First-principles data

crystal & system & method & remark & result \\
\hline
O/Rh(111) & the most weakly bound atom of an adsorbed layer of 10.6 O atoms/nm² (6 per cell), with the others left on the surface, most stable site & rev-vdW-DF2 & - & O vib. freq. (fixed host, min. of 3 modes) 402 cm⁻¹; O vib. freq. (fixed host, 2nd highest of 3 modes) 410 cm⁻¹; frequency ν of the stiffest of the three localized O modes with the host held fixed 524 cm⁻¹ \\
the transition state for diffusion of O into the Cu(110) surface & 1.8 O atoms/nm², between its most stable site up to 2.15 Å deep and that 2.15 to 4.3 Å deep & rev-vdW-DF2 & - & ν$_⊥$(O) (lower of two modes perpendicular to the path, fixed host) 401 cm⁻¹; frequency ν of the stiffer of the two O vibrations perpendicular to the diffusion path, host held fixed 527 cm⁻¹ \\
TS geometry for migration of atomic oxygen into the IrSi(011) surface terminated by Si & axes b < a < c, 1.3 O atoms/nm², between its most stable site up to 2.15 Å deep and that 2.15 to 4.3 Å deep & rev-vdW-DF2 & - & ν$_⊥$(O) (lower of two modes perpendicular to the path, fixed host) 421 cm⁻¹; frequency ν of the stiffer of the two O vibrations perpendicular to the diffusion path, host held fixed 589 cm⁻¹ \\
single O atom inserted into amorphous Ta$_4$N$_5$ & in one cell, at the highest saddle of the easiest endless path, with nearby atoms Ta 1.96, Ta 2.05, Ta 2.11, N 2.15 Å away & r2SCAN & a learned potential made the glass; no mode is imaginary here, as the unstable one also moves the host & ω$_{min}$ of the three O vibrational modes in the frozen-host approximation 373 cm⁻¹; intermediate of the three vibrational eigenfrequencies of the O atom in a static host 527 cm⁻¹; frequency of the highest of three localized O vibrations with the host held fixed 718 cm⁻¹ \\
atomic O on the Ru/Si-terminated CsCl-type RuSi(110) surface & 1.4 O atoms/nm², most stable site & rev-vdW-DF2 & - & O vib. freq. (fixed host, min. of 3 modes) 289 cm⁻¹; O vib. freq. (fixed host, 2nd highest of 3 modes) 305 cm⁻¹; frequency ν of the stiffest of the three localized O modes with the host held fixed 661 cm⁻¹ \\
subsurface interstitial O under the Ru(0001) surface & the most weakly bound atom of an adsorbed layer of 5.2 O atoms/nm² (3 per cell), with the others left on the surface, most stable site 2.15 to 4.3 Å deep & rev-vdW-DF2 & - & O vib. freq. (fixed host, min. of 3 modes) 604 cm⁻¹; O vib. freq. (fixed host, 2nd highest of 3 modes) 606 cm⁻¹; frequency ν of the stiffest of the three localized O modes with the host held fixed 721 cm⁻¹ \\